We ran r2SCAN on Ge in Si(001) (strain −2.3%, Δμ_Sb = −0.12 eV) and found that its surface energy (E_surf) is 0.453 J/m^2, its surface-clearing potential is -1.01 eV, its chemical-potential margin to the nearest phase boundary is 0.89 eV and its segregation energy E_seg is -0.0570 eV.